Calculated properties

Q: What does hybrid DFT (HSE06) give for a neutral S vacancy (site 4 of 6) in PbCd5S6 (Pm) (24-atom cell, from the pure elements) (remark: doubtful: it includes the strain energy of another functional's geometry)?
A: The defect formation enthalpy ΔHf is 3.05 eV.

Task: estimate the hybrid DFT (HSE06) result for Zn on the Ta site in B1 tantalum carbide (site fraction 1/27).
Answer: substitutional energy 3.66 eV

Task: estimate the DFT (r2SCAN) result for Pt on the Fe site in B2 iron monoaluminide (6.25% Pt-doped) (remark: doubtful: the cells may be in different spin or electronic states, so their differences needn't come from the stated change).
Answer: DOS within ~0.4 eV of EF 0.727 states/eV per atom, spin polarisation near the Fermi level -51.34 %, cell spin magnetic moment 18.04 μ_B and maximum local spin moment 2.190 μ_B

Q: What does PET-OMAD-S (machine-learned potential) give for As2 Ga1 In6 Sb5 (#160)?
A: The C44 is 19.55 GPa, the Voigt-Reuss-Hill Poisson ratio ν_VRH is 0.297 and the HV (empirical estimate) is 3.205 GPa.

Q: What does DFT (r2SCAN) give for the Mo6 Nb1 (0001) surface (#166) (film 6.4 angstroms in thickness)?
A: The surface energy per unit area is 3.41 J/m^2.

Task: estimate the r²SCAN0 result for CsRb2Au3SbAs (Cm).
Answer: 50th-percentile optical transition energy 4.546 eV

Task: estimate the hybrid DFT (HSE06) result for Au2 Ta3 (#139).
Answer: DOS within ~0.4 eV of EF 0.455 states/eV per atom

Q: What does r²SCAN+D3(BJ)-ATM give for ZrAg2In (P4mm)?
A: The E_f is -0.12 eV/atom.

Q: What does HLE17 give for Zn on the Au site (site 1 of 3) in Al3 Au4 La2 Si1 (#115) (site fraction 1/16)?
A: The DOS within ~0.4 eV of EF is 0.933 states/eV per atom.

Task: estimate the OFR2 result for Al2 Au1 Ba1 Ge1 (#107).
Answer: DOS within ~0.2 eV of EF 0.290 states/eV per atom

Q: What does r²SCAN+rVV10 give for In2GaAl4P7 (Cm)?
A: The theoretical widest band gap in the vicinity of the Fermi level is 1.729 eV and the theoretical E_LUMO − E_HOMO is 1.729 eV.

Q: What does hybrid DFT (HSE06) give for the Ca1 Cu2 Mg2 (100) surface (#139) (film 4.2 angstroms in thickness) (remark: doubtful)?
A: The DOS within ~0.2 eV of EF is 0.371 states/eV per atom.

Q: What does r²SCAN+SOC give for Zr2PbC MAX phase?
A: The DOS within ~0.2 eV of EF is 0.396 states/eV per atom.

Q: What does DFT (PBEsol) give for a neutral vacancy on the Ag sublattice (site 1 of 2) in Ag6 Al1 Mg1 (#187) (24-atom supercell) (remark: doubtful)?
A: The DOS within ~0.4 eV of EF is 0.321 states/eV per atom.

Task: estimate the hybrid DFT (HSE06) result for IrCo8 (I4/mmm).
Answer: theoretical energy band gap 0.00 eV

Task: estimate the r²SCAN+D3(BJ)-ATM result for Mg4Zn3O7 (Imm2).
Answer: E_f -2.40 eV/atom